{"formula": "Fm-3m NdTe(100) on P-3m1 La2O3(0001)", "xc": "r2SCAN+rVV10", "minimum atom–atom distance between film and substrate [Å]": 2.28, "interface dipole [eV]": 1.02}
{"formula": "film of C49 ZrSi2(021) on cubic KMgF3(110), fit 2", "xc": "r2SCAN+rVV10", "minimum atom–atom distance between film and substrate [Å]": 2.30, "interface dipole [eV]": 1.38}
{"formula": "Pm-3m CuAu3(100) on P4/nmm AgLaOS(102)", "xc": "r2SCAN+rVV10", "minimum atom–atom distance between film and substrate [Å]": 1.94, "interface dipole [eV]": 0.857}
{"formula": "film of cubic ScPt3(100) on cubic RbBr(100), fit 3", "xc": "r2SCAN+rVV10", "minimum atom–atom distance between film and substrate [Å]": 2.89, "interface dipole [eV]": 1.85}